First-principles data

Within r²SCAN+rVV10, BrFOW (Immm) is found to have a cell volume per atom of 17.1 A^3/atom.